DFT results

Crystal	Space group	Case	Functional	Distance from the Re atom to its nearest neighbour, Se (charge +3) [Å]	Displacement of the Re atom from the lattice site (charge +3) [Å]	Distance from the Re atom to its nearest neighbour, Se (charge +2) [Å]	Displacement of the Re atom from the lattice site (charge +2) [Å]	Distance from the Re atom to its nearest neighbour, Se (charge +1) [Å]	Displacement of the Re atom from the lattice site (charge +1) [Å]
cubic ordered Mg$_{0.125}$Zn$_{0.875}$Se	F-43m	rhenium at the zinc position (Re$_{\mathrm{Zn}}$), ordered alloy, Wyckoff position 4b, coordinated by 4 Se at an average distance of 2.47 Å	r2SCAN	2.35	0.03	2.41	0.03	2.43	0.02